Computed values

[HSE06 + transition-state theory with a kT/h prefactor] SiO₂ on strained Si₀.₇₅Ge₀.₂₅(110), lattice-matched in-plane to Si, Si dangling bond (backed by three Si, a centre of the Pb family) near the interface, 0.9 Å into the Si0.75Ge0.25 from interface 1, total charge 0, reaction: Si-H → bare Si + H in a nearby bond (remark: one path at one site in one model; this method missed its lab check): base-10 logarithm of the zero-point-corrected forward rate in s⁻¹ at 125 °C = -20.2, base-10 logarithm of the zero-point-corrected forward rate in s⁻¹ at 400 °C = -6.4, log10(k_reverse [s⁻¹]) at 125 °C, incl. ZPE = 3.3, log10(k_reverse [s⁻¹]) at 400 °C, incl. ZPE = 7.4
[HSE06 + transition-state theory with a kT/h prefactor] N vacancy near the interface of SiO₂ on polar GaN surfaces, 0.7 Å into the GaN from interface 2, the N face, (000-1), of GaN against SiO2, total charge +2, reaction: H in the N vacancy → the vacancy + H on a nearby anion (remark: one path at one site in one model; may include a change elsewhere in the stack; not checked against measurements): base-10 logarithm of the zero-point-corrected forward rate in s⁻¹ at 125 °C = -4.9, base-10 logarithm of the zero-point-corrected forward rate in s⁻¹ at 400 °C = 2.6, log10(k_reverse [s⁻¹]) at 125 °C, incl. ZPE = -10.0, log10(k_reverse [s⁻¹]) at 400 °C, incl. ZPE = -0.4
[HISS + transition-state theory with a kT/h prefactor] regular O atom near the interface of Al2O3 on cation-terminated In0.5Ga0.5As(001), 0.8 Å into the amorphous Al2O3 from interface 2, the lower cation-terminated (001) face of In0.5Ga0.5As against Al2O3, total charge +1, reaction: H in a bond of the channel → H on the interface's O (remark: one path at one site in one model; the bonds that change differ from those named; not checked against measurements): base-10 logarithm of the zero-point-corrected forward rate in s⁻¹ at 125 °C = -0.1, base-10 logarithm of the zero-point-corrected forward rate in s⁻¹ at 400 °C = 5.4
[RPBE + transition-state theory with a kT/h prefactor] O vacancy near the interface of SiO₂ on both polar faces of 4H-SiC, 3.5 Å into the amorphous SiO2 from interface 1, the Si face, (0001), of 4H-SiC against SiO2, total charge 0, reaction: Si-Si + HF → Si-F + H-Si (remark: one path at one site in one model; only one step of a longer route, starting from an intermediate; not checked against measurements): base-10 logarithm of the zero-point-corrected forward rate in s⁻¹ at 125 °C = 4.8, base-10 logarithm of the zero-point-corrected forward rate in s⁻¹ at 400 °C = 8.3, log10(k_reverse [s⁻¹]) at 125 °C, incl. ZPE = -21.9, log10(k_reverse [s⁻¹]) at 400 °C, incl. ZPE = -7.4
[HISS + transition-state theory with a kT/h prefactor] a regular Si-O bond near the interface of HfO2 on Si(001), 0.1 Å into the Si from interface 2, the lower (001) face of Si against HfO2, total charge 0, reaction: Si-O + H2 → Si-H + H-O (remark: one path at one site in one model; not checked against measurements): base-10 logarithm of the zero-point-corrected forward rate in s⁻¹ at 125 °C = -19.2, base-10 logarithm of the zero-point-corrected forward rate in s⁻¹ at 400 °C = -5.9
[HISS + transition-state theory with a kT/h prefactor] O vacancy near the monoclinic-HfO₂(001)/amorphous-SiO₂ interface, 2.2 Å into the amorphous SiO2 from interface 1, total charge 0, reaction: among the atoms of Si-Si + NH3, a step that breaks Si-Si and N-H and forms Hf-O, Hf-N, Hf-O, Si-O and Si-H (remark: one path at one site in one model; a more direct path may be much lower; not checked against measurements): base-10 logarithm of the zero-point-corrected forward rate in s⁻¹ at 125 °C = 2.9, base-10 logarithm of the zero-point-corrected forward rate in s⁻¹ at 400 °C = 7.2, log10(k_reverse [s⁻¹]) at 125 °C, incl. ZPE = -30.9, log10(k_reverse [s⁻¹]) at 400 °C, incl. ZPE = -12.8
[r2SCAN + transition-state theory with a kT/h prefactor] near-interface Si dangling bond with two Si and one Ge back-bonds at SiO₂ on Si-strained Si₀.₅Ge₀.₅(001), 0.8 Å into the Si0.5Ge0.5 from interface 2, total charge 0, reaction: Si-H + NH3 → Si-NH2 + H2 (remark: one path at one site in one model; may include a change elsewhere in the stack; not checked against measurements): base-10 logarithm of the zero-point-corrected forward rate in s⁻¹ at 125 °C = 2.3, base-10 logarithm of the zero-point-corrected forward rate in s⁻¹ at 400 °C = 6.9, log10(k_reverse [s⁻¹]) at 125 °C, incl. ZPE = 0.0, log10(k_reverse [s⁻¹]) at 400 °C, incl. ZPE = 5.5
[HSE06 + transition-state theory with a kT/h prefactor] undercoordinated In with one dangling bond, two bonds to P and one to O near the interface of Al₂O₃-capped, In-terminated InP(001), 0.4 Å into the InP from interface 2, the lower cation-terminated (001) face of InP against Al2O3, total charge 0, reaction: In-H + H′2 → In-H′ + HH′ (remark: one path at one site in one model; not checked against measurements): base-10 logarithm of the zero-point-corrected forward rate in s⁻¹ at 125 °C = 4.4, base-10 logarithm of the zero-point-corrected forward rate in s⁻¹ at 400 °C = 8.1
[r2SCAN + transition-state theory with a kT/h prefactor] regular (non-defect) O atom near the GeO₂-on-Ge(001) interface, 0.8 Å into the Ge from interface 2, total charge +1, reaction: H in a bond of the channel → H on the interface's O (remark: one path at one site in one model; not checked against measurements): base-10 logarithm of the zero-point-corrected forward rate in s⁻¹ at 125 °C = -0.8, base-10 logarithm of the zero-point-corrected forward rate in s⁻¹ at 400 °C = 5.0, log10(k_reverse [s⁻¹]) at 125 °C, incl. ZPE = -11.6, log10(k_reverse [s⁻¹]) at 400 °C, incl. ZPE = -1.4
[HSE06 + transition-state theory with a kT/h prefactor] oxygen vacancy near the interface of (0001)-oriented Al₀.₂₅Ga₀.₇₅N with Al₂O₃, 1.1 Å into the amorphous Al2O3 from interface 2, the N face, (000-1), of Al0.25Ga0.75N against Al2O3, total charge +2, reaction: among the atoms of H in the O vacancy + H on a nearby anion, a step that breaks Al-O, Al-O, O-Al and O-H and forms O-H (remark: one path at one site in one model; a more direct path may be much lower; not checked against measurements): base-10 logarithm of the zero-point-corrected forward rate in s⁻¹ at 125 °C = -7.8, base-10 logarithm of the zero-point-corrected forward rate in s⁻¹ at 400 °C = 0.9, log10(k_reverse [s⁻¹]) at 125 °C, incl. ZPE = -12.1, log10(k_reverse [s⁻¹]) at 400 °C, incl. ZPE = -1.7
[HSE06 + transition-state theory with a kT/h prefactor] near-interface V_N in a pseudomorphic Al₀.₅Ga₀.₅N/GaN(0001) heterostructure, 1.6 Å into the GaN from interface 1, the Ga face, (0001), of GaN against Al0.5Ga0.5N, total charge +2, reaction: H in the N vacancy → the vacancy + H on a nearby anion (remark: one path at one site in one model; not checked against measurements): base-10 logarithm of the zero-point-corrected forward rate in s⁻¹ at 125 °C = -16.8, base-10 logarithm of the zero-point-corrected forward rate in s⁻¹ at 400 °C = -4.5, log10(k_reverse [s⁻¹]) at 125 °C, incl. ZPE = 2.1, log10(k_reverse [s⁻¹]) at 400 °C, incl. ZPE = 6.8
[RPBE + transition-state theory with a kT/h prefactor] a regular Si-O bond near the interface of SiO2 on Si(001), 0.5 Å into the Si from interface 1, total charge 0, reaction: Si-O + H2O → Si-OH + H-O (remark: one path at one site in one model; not checked against measurements): base-10 logarithm of the zero-point-corrected forward rate in s⁻¹ at 125 °C = -3.5, base-10 logarithm of the zero-point-corrected forward rate in s⁻¹ at 400 °C = 3.4, log10(k_reverse [s⁻¹]) at 125 °C, incl. ZPE = 6.2, log10(k_reverse [s⁻¹]) at 400 °C, incl. ZPE = 9.2
[r2SCAN+rVV10 + transition-state theory with a kT/h prefactor] an O dangling bond (backed by one Si) near the interface of amorphous SiO2 on monolayer MoS2, 1.1 Å into the amorphous SiO2 from interface 2, total charge 0, reaction: O-H + H′2 → O-H′ + HH′ (remark: one path at one site in one model; the same calculation in HSE06 missed its lab check): base-10 logarithm of the zero-point-corrected forward rate in s⁻¹ at 125 °C = -24.2, base-10 logarithm of the zero-point-corrected forward rate in s⁻¹ at 400 °C = -8.8, log10(k_reverse [s⁻¹]) at 125 °C, incl. ZPE = -24.3, log10(k_reverse [s⁻¹]) at 400 °C, incl. ZPE = -8.9
[r2SCAN + transition-state theory with a kT/h prefactor] vacant O site near the boundary between non-crystalline Al₂O₃ and non-crystalline SiO₂, 0.9 Å into the amorphous SiO2 from interface 1, total charge +1, reaction: Si-H-Si → Si-Si + H on a nearby anion (remark: one path at one site in one model; not checked against measurements): base-10 logarithm of the zero-point-corrected forward rate in s⁻¹ at 125 °C = -1.6, base-10 logarithm of the zero-point-corrected forward rate in s⁻¹ at 400 °C = 4.5, log10(k_reverse [s⁻¹]) at 125 °C, incl. ZPE = 1.8, log10(k_reverse [s⁻¹]) at 400 °C, incl. ZPE = 6.5